[r²SCAN] Ir5Ru4 (I4/mmm): ρλ along the worst axis = 5.82 ×10⁻¹⁶ Ω m²
[r²SCAN] AlIn2MgLa (I-4m2): Re(ε) at 633 nm = 1.6, imaginary relative permittivity (2nk) at 633 nm = 27
[r²SCAN] Au4Sr2Ba (I-42d): average Bader volume of Ba = 27.7 Å³, average Bader volume of Sr = 19.0 Å³, average Bader volume of Au = 35.5 Å³
[r²SCAN] Al2Rh3La5 (I2_13): shear modulus G = 18.4 GPa, Young's modulus E = 50.7 GPa, Poisson coefficient = 0.38, mass density = 6.96 g/cm³, bulk modulus B = 67.7 GPa, elastic anisotropy index Aᵁ = 0.55
[r²SCAN] La3Ir2Zn3 (Cmcm): volume = 22.7 Å³ per atom
[r²SCAN] CuCo2Y (R3m): ρλ along the worst axis = 24.2 ×10⁻¹⁶ Ω m², charge-current spin polarization P_j = 43 %
[r²SCAN] NbVZn4 (F-43m): per-atom electron population of the occupied Nb(4d) states = 4.9, occupied Nb 4d band centre relative to E_F = -1.57 eV, per-atom electron population of the occupied V(3d) states = 4.1, occupied V 3d band centre relative to E_F = -1.00 eV, per-atom electron population of the occupied Zn(3d) states = 9.9, occupied Zn 3d band centre relative to E_F = -7.45 eV
[r²SCAN] Al2HfGe (I4/mmm): compression modulus = 118 GPa
[HSE06] KPaSe2S (P4/mmm): theoretical band gap = 1.60 eV
[r²SCAN+U+rVV10] MnCuNa2I6 (R3): per-atom electron population of the occupied Cu(3d) states = 9.7, occupied Cu 3d band centre relative to E_F = -1.48 eV, per-atom electron population of the occupied Mn(3d) states = 5.3, occupied Mn 3d band centre relative to E_F = -4.02 eV, per-atom electron population of the occupied I(5p) states = 5.5, occupied I 5p band centre relative to E_F = -1.74 eV
[r²SCAN shifted to the HSE06 gap + spin-orbit coupling] CaHAt2 (P-1): refractive index at 589 nm for light polarized nearly perpendicular to the ab plane = 2.08, index of refraction at 589 nm along a principal axis tilted 38° from b = 2.14, index of refraction at 39° to the a-axis for a wavelength of 589 nm = 2.15
[r²SCAN] Rb4IO6 (R-3c): μ_O = 0.15 μ_B
[r²SCAN] BaZnIn3 (I4mm): λ at the reflectance dip = 560 nm, reflectivity at the dip = 56 %
[r²SCAN+U] ZnAl2VO6 (C2/c): ΔH_f = -2.72 eV/atom
[r²SCAN+rVV10] ordered CuIn0.5Ga0.5Te2 (I-4): average Bader volume of Cu = 17.0 Å³, average Bader volume of In = 24.1 Å³, average Bader volume of Ga = 18.4 Å³, average Bader volume of Te = 37.5 Å³
[r²SCAN+U] BaMnF5 (P212121): compression modulus = 47 GPa
[r²SCAN] RhCoLaAs2 (P4/nmm): imaginary part of the interband dielectric function at 3 eV = 14, imaginary part of the interband dielectric function at 5 eV = 9.9
[r²SCAN] CuYb2Ge6 (C2/m): per-atom electron population of the occupied Yb(5d) states = 2.0, occupied Yb 5d band centre relative to E_F = -3.99 eV, per-atom electron population of the occupied Yb(4f) states = 13.7, occupied Yb 4f band centre relative to E_F = -0.33 eV, per-atom electron population of the occupied Cu(3d) states = 9.7, occupied Cu 3d band centre relative to E_F = -3.76 eV
[r²SCAN+rVV10] KHg2PdBr8 (P-1): average electron effective mass = 1.60 m_e
[r²SCAN] CuMoHf (P4/nmm): plasma frequency = 4.69 eV, rms Fermi velocity ⟨v_F²⟩^(1/2) = 5.64 ×10⁵ m/s, bulk resistivity × electron mean free path = 13.1 ×10⁻¹⁶ Ω m², lowest plasma frequency ω_p = 3.38 eV, maximum Drude plasma frequency = 5.22 eV, resistivity scaling figure of merit ρλ for the best axis = 10.6 ×10⁻¹⁶ Ω m²
[r²SCAN] PtRh5W2 (Amm2): N(E_F) = 0.78 per eV per atom
[r²SCAN] Y2TiPt3Si4 (P-4m2): compression modulus = 154 GPa
[r²SCAN] Al4IrLa (Cmcm): volume-normalised absorption cross-section of a small spherical particle in water over 400–700 nm = 17 μm²/μm³, volume-normalised absorption cross-section of a small spherical particle in water over 700–1350 nm = 4.5 μm²/μm³
[r²SCAN+rVV10 shifted to the HSE06 gap] ThLi2Rb2Se4 (C2/m): long-wavelength limit of the optical refractive index n_∞ = 2.19, clamped-ion dielectric permittivity ε(∞) = 4.79, index of refraction n for 589 nm light = 2.31, optical anisotropy Δn in the long-wavelength limit = 0.089, birefringence value (Δn) at λ = 589 nm = 0.117, reciprocal dispersive power = 12